a ferroelectric Pca2_1 HfO2(111) film sandwiched between Ru(0001) electrodes under short-circuit conditions (6 cation planes thick, hcp Ru strained to fit the film, abrupt single-domain model, polarization counted from cubic fluorite, with 1 O removed for each outermost cation at its top interface, at the bottom electrode) was studied in RPBE on r2SCAN+rVV10 geometries (remark: the same calculation in r2SCAN+rVV10 missed its lab check; includes any change in the interface's bonding), where its ΔφBn on switching P from pointing toward the electrode to pointing away from it equals -0.31 eV.
Within RPBE on r2SCAN+rVV10 geometries, a ferroelectric Pca2_1 Hf0.5Zr0.5O2(001) film sandwiched between V(111) electrodes under short-circuit conditions (MFM stack with abrupt interfaces, single-domain ordered-alloy FE of 8 cation layers, BCC vanadium strained to the FE lattice, P counted from nonpolar cubic fluorite) (remark: the same calculation in r2SCAN+rVV10 missed its lab check; an electrode reconstructed; includes any change in the interface's bonding) is found to have a ΔφBn on switching P from pointing toward the electrode to pointing away from it of -0.21 eV.
a shorted MIM capacitor with a wurtzite ZnO(0001) dielectric and Cu(111) electrodes (8 cation layers thick, fcc Cu strained to match the film, abrupt interfaces, single domain) was studied in r2SCAN+rVV10 (remark: this method missed its lab check; sensitive to the k-mesh; a band edge is near the Fermi level in r2SCAN+rVV10, so carriers may spill into the film; includes any change in the interface's bonding), where its ΔφBn on switching P from pointing toward the electrode to pointing away from it equals -0.56 eV and its λ_eff equals -0.028 Å.
Within TASK on r2SCAN+rVV10 geometries, a shorted metal-ferroelectric-metal structure of Pca2_1 Hf0.5Zr0.5O2(001) with N-terminated TiN(111) as top and bottom electrodes (8 cation planes thick, ordered alloy, rock-salt TiN strained to fit the film, abrupt single-domain model, polarization counted from cubic fluorite, with 1/2 O removed for each outermost cation at its top interface, at the top electrode) (remark: the same calculation in r2SCAN+rVV10 missed its lab check; an electrode reconstructed; includes any change in the interface's bonding) is found to have a ΔφBn on switching P from pointing toward the electrode to pointing away from it of -0.24 eV.
a wurtzite-phase Zn0.67Mg0.33O (0001) layer between two grounded Ir-terminated IrAl (001) contacts (thickness 8 cation layers, zigzag-chain ordering of the minority cation, IrAl in the CsCl structure strained to the film's in-plane lattice, single domain, abrupt interfaces) was studied in RPBE on r2SCAN+rVV10 geometries (remark: the same calculation in r2SCAN+rVV10 missed its lab check; the electrode is strained by up to 6.2%; a band edge is near the Fermi level in r2SCAN+rVV10, so carriers may spill into the film; includes any change in the interface's bonding), where its ΔφBn on switching P from pointing toward the electrode to pointing away from it equals -0.75 eV.
a ferroelectric Pca2_1 HfO2(001) film sandwiched between W(110) electrodes under short-circuit conditions (8 cation planes thick, bcc W strained to fit the film, abrupt single-domain model, polarization counted from cubic fluorite, with 1 O added for each outermost cation at its top interface, at the top electrode) was studied in PBEsol with a finer k-mesh on r2SCAN+rVV10 geometries (remark: the same calculation in r2SCAN+rVV10 missed its lab check; includes any change in the interface's bonding), where its ΔφBn on switching P from pointing toward the electrode to pointing away from it equals 0.27 eV.
Within PBEsol on r2SCAN+rVV10 geometries, a ferroelectric Pca2_1 Hf0.5Zr0.5O2(001) film sandwiched between Ir(110) electrodes under short-circuit conditions (8-cation-plane slab with ordered cations, fcc Ir epitaxially strained to the slab, atomically abrupt contacts, no domain walls, zero of polarization at cubic fluorite) (remark: the same calculation in r2SCAN+rVV10 missed its lab check; includes any change in the interface's bonding) is found to have a ΔφBn on switching P from pointing toward the electrode to pointing away from it of -0.36 eV.
a shorted capacitor of polar (Pca21) ZrO2 (001) between Ru(0001) electrodes (8 cation planes thick, hcp Ru strained to fit the film, abrupt single-domain model, polarization counted from cubic fluorite) was studied in LDA on r2SCAN+rVV10 geometries (remark: the same calculation in r2SCAN+rVV10 missed its lab check; the electrode is strained by up to 5.5%; includes any change in the interface's bonding), where its ΔφBn on switching P from pointing toward the electrode to pointing away from it equals -0.43 eV.